Simulation summary

r²SCAN on HSE06 geometries predicts that the $\mathrm{Fe_{Ga}}$-$\mathrm{P_{N}}$ associate in hexagonal GaN (charge 0, spin 5/2, about C3v symmetry, nucleus: Fe with 3 N at 1.95 Å and 1 P at 2.25 Å, part of the defect and with the most spin) (remark: transition-metal guests' couplings missed their lab check; the orbital term is left out, and may be large) has a ⁵⁷Fe isotropic HFC constant of -8.53 MHz and a ⁵⁷Fe dipolar hyperfine parameter A$_{dip}$ (A∥ = A$_{iso}$ + 2A_dip) of -0.43 MHz.
r²SCAN on HSE06 geometries predicts that the point defect $\mathrm{Fe_{B}}$ in c-BN (charge 0, spin 5/2, about Td symmetry, nucleus: Fe with 4 N at 1.81 Å, part of the defect and with the most spin) (remark: transition-metal guests' couplings missed their lab check; the orbital term is left out, and may be large) has a ⁵⁷Fe isotropic HFC constant of -8.53 MHz and a ⁵⁷Fe dipolar hyperfine parameter A$_{dip}$ (A∥ = A$_{iso}$ + 2A_dip) of 0.00 MHz.
r²SCAN on HSE06 geometries gives Fe on Ga's site next to Mg on Ga's site in beta-Ga2O3 [C2/m] (charge -1, spin 5/2, on the Ga site with 6 O at a mean 2.00 Å and the Ga site with 6 O at a mean 2.00 Å, about C1 symmetry, nucleus: Fe with 6 O at 1.89 to 2.17 Å, part of the defect and with the most spin) (remark: transition-metal guests' couplings missed their lab check; the orbital term is left out, and may be large) a ⁵⁷Fe isotropic HFC constant of -16.7 MHz and a ⁵⁷Fe dipolar hyperfine parameter A$_{dip}$ (A∥ = A$_{iso}$ + 2A_dip) of 0.11 MHz.